## TaLi3O4 (space group P2/c, #13), N(O) center (5-fold site), 1 in 16
GGA-PBEsol results
lattice constant a: 5.111 Å
lattice constant b: 6.027 Å
lattice constant c: 5.116 Å
mean distance from the doped site to its 5 nearest neighbours: 2.167 Å
change in volume per atom: 0.473 %

## PbMgCs2 (space group Cmcm, #63), neutral He(i) center, 32-atom cell
HLE16 results
theoretical widest gap near the Fermi level: 0.633 eV
theoretical gap between filled and empty levels: 0.633 eV

## Cd2BeSeTe2 (space group I-4m2, #119), B(Be) center, 1 in 5
HSE results
theoretical widest gap near the Fermi level: 1.456 eV
theoretical gap between filled and empty levels: 0.000 eV

## Ru2LaGeP (space group I4mm, #107), (100) slab, 6.2 Å film
HSE results
work function: 3.98 eV

## WTa5C6 (space group C2/m, #12), (110) slab, 8.9 Å film
GGA-PBEsol results
density of states within about 0.2 eV of the Fermi level: 0.408 states/eV per atom

## In3Pd2Hf3 (space group P-62m, #189)
SevenNet-0 (machine-learned potential) results
formation energy: -0.51 eV/atom

## orthorhombic MgGeN2 (space group Pna21), Sn substituting for Ge, 1 in 8
HSE results
lattice constant a: 5.546 Å
lattice constant b: 6.631 Å
lattice constant c: 5.202 Å
mean distance from the doped site to its 4 nearest neighbours: 2.033 Å
change in volume per atom: 2.225 %

## AlCo6Fe5 (space group Immm, #71), (001) slab, 11.9 Å film
r²SCAN results
net magnetic moment: 2.04 μB/atom

## Hf6CN (space group P312)
HSE12 results
remark: doubtful: it includes the strain energy of another functional's geometry
energy of mixing from Hf3N and Hf3C in the P6322 structure: -2.424 meV/atom

## CrTaN (space group P31m, #157), (10-10) slab, 8.7 Å film
r²SCAN results
remark: doubtful
surface energy: 2.06 J/m2

## VTa8N9 (space group R3m, #160), far pair
HSE results
density of states within about 0.4 eV of the Fermi level: 0.030 states/eV per atom

## Hf4O (space group R-3, #148)
r²SCAN results
lattice constant a: 5.564 Å
lattice constant c: 30.55 Å

## InGaN2 (space group Cc), neutral Ga vacancy (site 2 of 2), 32-atom cell
GGA-PBEsol results
net spin moment of the cell: 2.945 μB
largest spin moment on one atom: 0.512 μB

## Pt5Ta (space group C2/m, #12), (010) slab, 7.8 Å film
GGA-PBEsol results
work function: 5.29 eV

## A15 V3Pt (space group Pm-3n), Hf substituting for V, 16.7% Hf
rSCAN results
density of states within about 0.4 eV of the Fermi level: 1.081 states/eV per atom

## Cu4Pd3AgHf4 (space group I4mm, #107)
HSE results
theoretical band gap: 0.00 eV

## Sn2GeSi (space group I-42d, #122)
PET-OMat-S (machine-learned potential) results
volume: 29.0 Å³/atom

## SnNbZr (space group I4/mmm, #139), (001) slab, 15.4 Å film
HSE results
remark: doubtful: it includes the strain energy of another functional's geometry
surface energy: 1.33 J/m2

## Pd6La2P (space group R-3m, #166), (0001) slab, 22.6 Å film
HISS results
theoretical band gap: 0.00 eV

## PtRhWV (space group Pmmm, #47)
r²SCAN results
lattice constant a: 3.796 Å
lattice constant b: 3.848 Å
lattice constant c: 3.914 Å

## NbHfAlO6 (space group P42nm, #102), neutral V(Nb) center, 36-atom cell
RS-DDH results
theoretical widest gap near the Fermi level: 2.363 eV
theoretical gap between filled and empty levels: 2.363 eV
net spin moment of the cell: 5 μB
largest spin moment on one atom: 1.110 μB

## VZrSb (space group I4/mmm, #139), (001) slab, 14.3 Å film
BLYP results
density of states within about 0.2 eV of the Fermi level: 0.773 states/eV per atom

## infinite-layer CuCaO2, Zr(Ca) center, 1 in 8
r2SCAN+D3(BJ)+SOC results
density of states within about 0.4 eV of the Fermi level: 0.160 states/eV per atom

## ilmenite NbLiO3, Se(Li) center, 1 in 8
r²SCAN results
net spin moment of the cell: 1 μB
largest spin moment on one atom: 0.357 μB

## SiGe3S8 (space group I-42m)
HSE06+D3(BJ) results
theoretical band gap: 2.28 eV

## Co2SmSi2 (space group I4/mmm, #139), (101) slab, 3.6 Å film
SOGGA results
theoretical band gap: 0.00 eV

## Ni3Ti3Ge2Si (space group P-62m, #189), (10-10) slab, 21.3 Å film
HSE12s results
density of states within about 0.2 eV of the Fermi level: 0.423 states/eV per atom

## Al3Ru2 (space group I4/mmm, #139)
HSE results
density of states within about 0.4 eV of the Fermi level: 0.191 states/eV per atom

## BaSrSn4O6 (space group Amm2)
r²SCAN results
hole mass (harmonic mean over directions): 0.309 m_e

## TaPt2 (space group Cmcm), (001) surface, 7.1 Å film
HSE results
work function: 4.88 eV

## NiZrHf2 (space group P4/mmm, #123), (110) slab, 6.7 Å film
HSE12 results
remark: doubtful: it includes the strain energy of another functional's geometry
surface energy: 1.72 J/m2

## Rh2Si (space group Pnma, #62), (100) slab, 8.0 Å film
PET-OMAD-S (machine-learned potential) results
surface energy: 2.49 J/m2